DFT results

r2SCAN+rVV10 gives the KCl(110)/Ag3PS4(100) interface a work per unit area to separate the interface into two free surfaces of 0.396 J/m², a shortest interfacial contact distance of 2.51 Å and an interface dipole of -1.40 eV. r2SCAN+rVV10 gives the ScSe(100)/K2Se(111) interface (remark: this method failed a lab check: work of separation) a work per unit area to separate the interface into two free surfaces of 0.236 J/m².